According to DFT-HSE06, Hg₇P₄Cl₆ (space group Pa3̄) has a calculated band gap of 2.98 eV.
At the DFT-HSE06 level, LiBiO₂ (space group P4/nmm) shows a calculated least direct gap of 1.67 eV.
According to DFT-r2SCAN, Cs20K6Si6O25 (space group P1) has a net magnetic moment of 0.00 μB/atom.
According to DFT-r2SCAN, NaCu₄Sb₂ (space group R3̄m) has a calculated band gap of 0.00 eV.